First-principles data

ωB97X-D3(BJ) run on gaseous MoOCl(NH2), name: amidochlorooxomolybdenum (remark: a ground state's spin is unsure) finished: Hirshfeld spin density on Cl = 0.10, Hirshfeld spin population on the NH2 ligand = 0.10
ωB97X-D3(BJ) run on gaseous FeCpCl(CO)2⁻, doublet, anion of: dicarbonylchloro(cyclopentadienyl)iron finished: Hirshfeld spin density on Cl = 0.08, Hirshfeld spin population on each CO ligand = -0.07